Calculated properties

formula & space group & functional & E_form [eV/atom] \\
\hline
BYF & #12 & DFT (r2SCAN) & -4.43 \\